hybrid DFT (HSE06) run on BaBi₂Nb₂O₉ in Fmm2 finished: ρ = 7.26 g/cm³, formation energy with respect to competing phases = 2 meV/atom
DFT (r2SCAN) run on Hf₂Be₁₇ in R-3m finished: ρ = 4.83 g/cm³, formation energy with respect to competing phases = -35 meV/atom, cohesive energy = 4.31 eV atom⁻¹, electronic DOS g(E_F) = 0.16 per eV per atom; vs measured: density = 4.78 g/cm³ (rhombohedral, X-ray density)
r2SCAN+rVV10 run on Bi₁₂GaO₂₀ in I23 finished: ρ = 9.48 g/cm³, formation energy with respect to competing phases = 18 meV/atom, cohesive energy = 4.12 eV atom⁻¹, electronic DOS g(E_F) = 0.36 per eV per atom
DFT (r2SCAN) run on ullmannite-type PdSbS in P213 finished: ρ = 7.10 g/cm³, formation energy with respect to competing phases = -46 meV/atom, cohesive energy = 3.65 eV atom⁻¹, electronic DOS g(E_F) = 0.35 per eV per atom